MgCdZnSeS2 (C2)
functional: r2SCAN
ΔH_f: -1.10 eV/atom

ordered Cd0.125Zn0.875Te (P3m1)
functional: PBEsol
ΔH_f: -0.39 eV/atom

La-Gd-In compound LaGd2In3 (P4/mmm)
functional: r2SCAN
ΔH_f: -0.61 eV/atom

ZrPdAg (P4/nmm)
functional: PBEsol
ΔH_f: -0.38 eV/atom

LiCO3 (R-3c)
functional: r2SCAN
ΔH_f: -1.45 eV/atom

Cd3BAsO3 (P63/mmc)
functional: r2SCAN+D4
remark: doubtful: it includes the strain energy of another functional's geometry
ΔH_f: -1.28 eV/atom

Sc-Rh-Zn-Cd compound ScRhZn2Cd2 (Imm2)
functional: mBEEF
ΔH_f: -0.28 eV/atom

ordered HgGe0.5Si0.5As2 (I-4)
functional: HSE06
ΔH_f: -0.06 eV/atom

cesium magnesium arsenide CsMg4As3 (P4/mmm)
functional: PET-OMAD-S (machine-learned potential)
ΔH_f: -0.66 eV/atom

CoAg3C6N6 (P-31m)
functional: rSCAN
remark: doubtful: it includes the strain energy of another functional's geometry
ΔH_f: 0.34 eV/atom

Ta-Zn compound TaZn2 (I4/mmm)
functional: HSE06
ΔH_f: -0.05 eV/atom

Sc2CSe (P63/mmc)
functional: r2SCAN+D3(BJ)-ATM+SOC
ΔH_f: -1.46 eV/atom